{"formula": "epsilon-Fe2N-type tungsten hemicarbide", "xc": "DFT (r2SCAN)", "electric field gradient Vzz at W [×10²¹ V/m²]": -15.5, "W-site field-gradient asymmetry parameter": 0.35}
{"formula": "InS", "sg": "R-3m", "xc": "DFT (r2SCAN)", "electric field gradient Vzz at S [×10²¹ V/m²]": -0.54, "S-site field-gradient asymmetry parameter": 0.00, "magnitude of the S quadrupole coupling constant [MHz]": 0.911, "S NQR frequency ν_NQR (highest line) [MHz]": 0.455}